{"compound": "ZrVSi2O7", "space_group": "C2, monoclinic", "method": "PBEsol+DMFT", "largest long-lived d-shell local moment in the paramagnetic state [μ_B]": 2.944, "maximum instantaneous local moment of a d shell [μ_B]": 3.008}
{"compound": "WNi3", "space_group": "Pm-3n, cubic", "method": "PBEsol+DMFT", "largest long-lived d-shell local moment in the paramagnetic state [μ_B]": 0.009, "maximum instantaneous local moment of a d shell [μ_B]": 1.041, "quasi-particle mass in units of the bare band mass": 1.142}
{"compound": "Ta2VCN2", "space_group": "Cm", "method": "PBEsol+DMFT", "largest long-lived d-shell local moment in the paramagnetic state [μ_B]": 0.221, "maximum instantaneous local moment of a d shell [μ_B]": 1.703, "quasi-particle mass in units of the bare band mass": 1.143}
{"compound": "NiSi", "space_group": "C2/m, monoclinic", "method": "PBEsol+DMFT", "largest long-lived d-shell local moment in the paramagnetic state [μ_B]": 0.024, "maximum instantaneous local moment of a d shell [μ_B]": 0.965, "quasi-particle mass in units of the bare band mass": 1.122}
{"compound": "Ni5Ag", "space_group": "P4/mmm, tetragonal", "system": "on the lattice of Pd5Ag", "method": "PBEsol+DMFT", "remark": "doubtful: a control may not isolate what it is meant to, or may not be quite as described", "largest long-lived d-shell local moment in the paramagnetic state [μ_B]": 0.705, "maximum instantaneous local moment of a d shell [μ_B]": 1.054, "quasi-particle mass in units of the bare band mass": 3.739}
{"compound": "TaTiN", "space_group": "P31m, trigonal", "method": "PBEsol+DMFT", "largest long-lived d-shell local moment in the paramagnetic state [μ_B]": 0.057, "maximum instantaneous local moment of a d shell [μ_B]": 1.508, "quasi-particle mass in units of the bare band mass": 1.093}
{"compound": "Hf2CrN3", "space_group": "Immm", "method": "PBEsol+DMFT", "largest long-lived d-shell local moment in the paramagnetic state [μ_B]": 2.381, "maximum instantaneous local moment of a d shell [μ_B]": 2.802}
{"compound": "Au2Ni2SnSb", "space_group": "I4mm, tetragonal", "method": "PBEsol+DMFT", "largest long-lived d-shell local moment in the paramagnetic state [μ_B]": 0.122, "maximum instantaneous local moment of a d shell [μ_B]": 0.965, "quasi-particle mass in units of the bare band mass": 1.355}